CdZn3Se4 in I-42m, (102) surface / DFT-r2SCAN / E$_{vac}$ − E$_{VBM}$ 5.94 eV
Er2Si2O7 in P21/c, (010) surface / DFT-r2SCAN (remark: 4f levels left out) / E$_{vac}$ − E$_{VBM}$ 6.88 eV
MgC$_{2}$ in P4$_{2}$/mnm, No. 136, (001) surface / r2SCAN+rVV10 / E$_{vac}$ − E$_{VBM}$ 6.39 eV
NiGeO$_{3}$ in R-3, No. 148, (0001) surface / r2SCAN+U / E$_{vac}$ − E$_{VBM}$ 5.76 eV